{"formula": "Y2PtGa2", "sg": "C2/m", "case": "(010) surface, 4.3 Å film", "xc": "r2SCAN+D3(BJ)", "surface energy per unit area [J m⁻²]": 1.69}